First-principles data

tetragonal HfO2 (P42/nmc), variable-cell relaxation to zero stress
functional: r2SCAN+rVV10
CN_eff(Hf): 6.6
mean bond distance of Hf to its bonded neighbours: 2.139 Å
CN_eff(O): 3.3
mean bond distance of O to its bonded neighbours: 2.139 Å